Calculated properties

- am-InGaZnO4, In atom (with a share of the trapped electrons; neighbours O at 2.08, 2.17 and 2.26 Å; nearest metal Ga at 2.64 Å; 1.57 Å from the defect) at an O vacancy with one H 2.2 Å away (charge -1; as H on metal; the missing O was bonded to 1 In, 1 Ga and 1 Zn; the metals nearest to the vacant site are In at 1.6 Å, Ga at 1.7 Å, Zn at 2.5 Å, Zn at 2.7 Å and Ga at 3.7 Å): HSE06 ΔSCF on r2SCAN geometries (remark: not checked against measurements; a learned potential made the glass; metals trap two of the electrons, and in HSE06 such forms are almost never as stable as charge +1; without the cell's charged background, about 0.2 eV higher per unit of positive charge) core-level In 3d binding-energy shift (relative to its element's mean in the defect-free film) -0.09 eV
- amorphous indium gallium zinc oxide with an atomic ratio of In:Ga:Zn = 2:3:1, In atom (with a share of the trapped electrons; neighbours O at 2.18, 2.19, 2.23 and 2.24 Å; nearest metal Ga at 2.69 Å; 3.87 Å from the defect) at an O vacancy holding one H (charge -1; as H on metal; the missing O was bonded to 1 In, 1 Ga and 2 Zn; nearest metals Zn at 1.8 Å, Zn at 1.9 Å, Ga at 2.1 Å, In at 2.4 Å and In at 3.4 Å): HSE06 ΔSCF on r2SCAN geometries (remark: not checked against measurements; a learned potential made the glass; metals trap two of the electrons, and in HSE06 such forms are almost never as stable as charge +1; without the cell's charged background, about 0.2 eV higher per unit of positive charge) core-level In 3d binding-energy shift (relative to its element's mean in the defect-free film) -0.67 eV
- amorphous indium gallium zinc oxide with an atomic ratio of In:Ga:Zn = 3:1:1, In atom (neighbours O at 2.00, 2.03, 2.05 and 2.12 Å; nearest metal Ga at 3.13 Å; 2.39 Å from the defect) at an O vacancy (charge +2; the missing O was bonded to 3 In and 1 Zn; nearest metals Zn at 2.1 Å, In at 2.3 Å, In at 2.4 Å, In at 2.6 Å and Ga at 3.8 Å): r2SCAN ΔSCF (remark: not checked against measurements; a learned potential made the glass; without the cell's charged background, about 0.2 eV higher per unit of positive charge) core-level In 3d binding-energy shift (relative to its element's mean in the defect-free film) 0.86 eV
- amorphous In-Zn oxide (In:Zn = 2:1), In atom (with a share of the trapped electrons; neighbours O at 2.10, 2.12, 2.15 and 2.16 Å; nearest metal In at 2.80 Å; 2.28 Å from the defect) at an O vacancy (charge 0; the missing O was bonded to 3 In; nearest metals In at 1.7 Å, In at 2.3 Å, In at 2.5 Å, In at 3.0 Å and In at 3.2 Å): HSE06 ΔSCF on r2SCAN geometries (remark: not checked against measurements; a learned potential made the glass; the structure isn't a minimum in HSE06) core-level In 3d binding-energy shift (relative to its element's mean in the defect-free film) -0.18 eV
- a-Al2O3 on a-In3GaZn2O8, In atom (bonded to 5 O at 2.00 to 2.36 Å; 2.2 Å from the defect's centre; 0.2 Å into the amorphous Al2O3 from the interface) at an O vacancy (charge +2; 1.1 Å into the amorphous In3GaZn2O8 from the interface) in a stack: HSE06 ΔSCF (remark: atoms' shifts narrowly missed their lab check; one small model of the interface; includes a wider rearrangement of the stack; includes this model's interface dipole) core-level In 3d binding-energy shift (relative to the mean line inside the amorphous In3GaZn2O8 without the defect) 1.05 eV
- amorphous In2O3, In atom (neighbours O at 2.11, 2.15, 2.16, 2.17, 2.18 and 2.32 Å; nearest metal In at 2.95 Å; 2.38 Å from the defect) at interstitial H (charge +1; as a hydroxyl; nearest metals In at 2.4 Å, In at 2.7 Å, In at 2.7 Å, In at 2.8 Å and In at 2.8 Å): LAK ΔSCF on r2SCAN geometries (remark: not checked against measurements; a learned potential made the glass; without the cell's charged background, about 0.2 eV higher per unit of positive charge) core-level In 3d binding-energy shift (relative to its element's mean in the defect-free film) -0.11 eV
- amorphous In-Zn oxide (In:Zn = 5:1), In atom (neighbours O at 2.16, 2.16, 2.17, 2.20 and 2.22 Å; H at 1.85 Å; nearest metal Zn at 3.08 Å; 1.85 Å from the defect) at interstitial H (charge -1; as H on metal; nearest metals In at 1.9 Å, In at 1.9 Å, In at 3.1 Å, In at 3.3 Å and Zn at 3.4 Å): r2SCAN ΔSCF (remark: not checked against measurements; a learned potential made the glass; usually not the lowest form at this charge; without the cell's charged background, about 0.2 eV higher per unit of positive charge) core-level In 3d binding-energy shift (relative to its element's mean in the defect-free film) -0.34 eV
- amorphous InZnO_x (In/Zn = 1/2), In atom (with a share of the trapped electrons; neighbours O at 2.06, 2.18 and 2.23 Å; nearest metal Zn at 2.64 Å; 1.6 Å from the defect) at an O vacancy with one H 4.2 Å away (charge -1; as H on metal; the missing O was bonded to 2 In and 2 Zn; the metals nearest to the vacant site are In at 1.6 Å, Zn at 2.0 Å, Zn at 2.5 Å, In at 3.1 Å and Zn at 3.3 Å): r2SCAN ΔSCF (remark: not checked against measurements; a learned potential made the glass; it may ionize in a larger cell; metals trap two of the electrons, and in HSE06 such forms are almost never as stable as charge +1; without the cell's charged background, about 0.2 eV higher per unit of positive charge) core-level In 3d binding-energy shift (relative to its element's mean in the defect-free film) -0.46 eV
- amorphous indium gallium zinc oxide with an atomic ratio of In:Ga:Zn = 3:2:1, In atom (with a share of the trapped electrons; neighbours O at 2.11, 2.18, 2.21 and 2.37 Å; nearest metal In at 2.88 Å; 5.15 Å from the defect) at interstitial H (charge -1; as a hydroxyl; nearest metals Zn at 2.4 Å, Zn at 2.6 Å, Ga at 2.7 Å, In at 2.7 Å and In at 3.0 Å): r2SCAN ΔSCF (remark: not checked against measurements; a learned potential made the glass; metals trap two of the electrons, and in HSE06 such forms are almost never as stable as charge +1; includes a lasting rearrangement of the glass; without the cell's charged background, about 0.2 eV higher per unit of positive charge) core-level In 3d binding-energy shift (relative to its element's mean in the defect-free film) -0.09 eV
- amorphous InGaO_x (In/Ga = 3/1), In atom (neighbours O at 2.09, 2.14, 2.20, 2.28 and 2.51 Å; H at 1.86 Å; nearest metal In at 3.06 Å; 1.86 Å from the defect) at an O vacancy holding one H (charge +1; as H on metal; the missing O was bonded to 3 In and 1 Ga; nearest metals In at 2.0 Å, In at 2.4 Å, Ga at 2.5 Å, In at 2.6 Å and In at 2.8 Å): LAK ΔSCF on r2SCAN geometries (remark: not checked against measurements; a learned potential made the glass; includes a lasting rearrangement of the glass; without the cell's charged background, about 0.2 eV higher per unit of positive charge) core-level In 3d binding-energy shift (relative to its element's mean in the defect-free film) 0.04 eV
- amorphous indium gallium zinc oxide with an atomic ratio of In:Ga:Zn = 10:1:1, In atom (with a share of the trapped electrons; neighbours O at 2.15, 2.16 and 2.24 Å; nearest metal In at 2.85 Å; 2.09 Å from the defect) at an O vacancy holding one H (charge -1; as H on metal; the missing O was bonded to 3 In and 1 Zn; nearest metals In at 2.1 Å, In at 2.1 Å, Zn at 2.2 Å, In at 2.6 Å and Zn at 3.7 Å): LAK ΔSCF on r2SCAN geometries (remark: not checked against measurements; a learned potential made the glass; it may ionize in a larger cell; metals trap two of the electrons, and in HSE06 such forms are almost never as stable as charge +1; without the cell's charged background, about 0.2 eV higher per unit of positive charge) core-level In 3d binding-energy shift (relative to its element's mean in the defect-free film) -0.15 eV
- amorphous indium gallium zinc oxide with an atomic ratio of In:Ga:Zn = 4:1:1, In atom (with a share of the trapped electrons; neighbours O at 2.17, 2.19, 2.19 and 2.27 Å; nearest metal In at 2.99 Å; 1.89 Å from the defect) at an O vacancy with one H 2.9 Å away (charge -1; as H on metal; the missing O was bonded to 3 In and 1 Zn; the metals nearest to the vacant site are In at 1.9 Å, In at 2.1 Å, Zn at 2.2 Å, In at 2.2 Å and In at 3.6 Å): r2SCAN ΔSCF (remark: not checked against measurements; a learned potential made the glass; it may ionize in a larger cell; metals trap two of the electrons, and in HSE06 such forms are almost never as stable as charge +1; without the cell's charged background, about 0.2 eV higher per unit of positive charge) core-level In 3d binding-energy shift (relative to its element's mean in the defect-free film) -0.58 eV